Computed values

[DFT-LDA] wurtzite Al0.67Sc0.33N with 4.17% Mg and 4.17% Hf on the cation sublattice, zero stress, single Al28Sc16Hf2Mg2N48 SQS, homogeneous polarization switching via the nonpolar h-BN-like phase (remark: not checked against measurements; probably an upper bound): polarization switching barrier = 22.1 meV per formula unit
[optB88-vdW//rev-vdW-DF2] O-precovered Rh(111) (9.9 × 10¹⁴ O cm⁻²): O2* → 2 O*, surface cell area 1.01 nm² (remark: not checked against measurements; the layer rearranges into a higher form than its reference, and a lower one may exist; the search may have missed a lower arrangement of the layer): reaction energy with each species adsorbed separately = -1.55 eV
[GGA-PBEsol] Ru36Ta54C10 (amorphous), from a melt-quench simulation (remark: a learned potential made the glass): mass per unit volume = 14.8 g cm⁻³
[HSE] monoclinic HfO2 (P21/c), In on Hf's site next to Nb on Hf's site, in its lowest form at each charge (remark: not checked against measurements): V_rel (q = 0) = -0.6 Å³, formation energy sensitivity to equibiaxial tensile strain in the (001) plane for the defect with charge 0, ∂E_form/∂ε = 44 meV/%, formation energy change per unit tensile strain under [100] uniaxial stress, defect charge 0 = 12 meV/%
[r²SCAN molecular dynamics] InGaAs2, recoiling As atom, CuAu-ordered zinc blende structure, bonded to 2 Ga and 2 In, 144-atom cell at 0 K, kicked about 3° off [1-1-1], 66° from pointing at a bonded neighbour, on a line that passes 2.3 Å from the As atom 3.7 Å ahead: highest kinetic energy reached by any atom except the primary knock-on atom after a recoil of 6.91 eV = 0.4 eV, highest kinetic energy reached by any atom except the primary knock-on atom after a recoil of 8.29 eV = 0.6 eV, highest kinetic energy reached by any atom except the primary knock-on atom after a recoil of 9.95 eV = 0.8 eV, highest kinetic energy reached by any atom except the primary knock-on atom after a recoil of 10.9 eV = 0.4 eV, highest kinetic energy reached by any atom except the primary knock-on atom after a recoil of 11.9 eV = 0.5 eV
[harmonic transition-state theory on r²SCAN+rVV10//rev-vdW-DF2] Mo(CO)6* splitting into Mo(CO)5* and CO* on the (112) facet of tetragonal MoSi2, Si-terminated, with 19.4 Mo per nm² preadsorbed, surface cell area 1.65 nm² (remark: the same calculation in rev-vdW-DF2 missed its lab check on clean surfaces' barriers; an adsorbed state may be short-lived; only an estimate, as no saddle converged; may be too fast, as any rise to the separated fragments isn't counted): log10 k_fwd (s⁻¹) at 200 °C = 13.0, log10 k_fwd (s⁻¹) at 300 °C = 13.1, log10 k_fwd (s⁻¹) at 400 °C = 13.1
[HSE06 on r²SCAN geometries] amorphous In-Zn oxide (In:Zn = 1:2), O atom (bonded to 3 In and 1 Zn; 3.85 Å from the defect) at an O vacancy holding two H (charge +2; as one H on metal and a hydroxyl; the missing O was bonded to 1 In and 3 Zn; nearest metals Zn at 1.7 Å, In at 1.9 Å, Zn at 2.2 Å, Zn at 2.7 Å and In at 3.3 Å) (remark: such values missed their lab check; a learned potential made the glass): oxygen-17 quadrupolar coupling C_Q = 1.38 MHz
[DD-PBE0 on HSE06 geometries] argutite (GeO2), silver-on-germanium substitution, charge -1, spin 1, about D2h symmetry, nucleus: Ag with 6 O at 2.04 to 2.06 Å, part of the defect and with the most spin (remark: transition-metal guests' couplings missed their lab check; the orbital term is left out, and may be large): axial component b of the ¹⁰⁷Ag hyperfine tensor (A_∥ = A_iso + 2b) = 3.11 MHz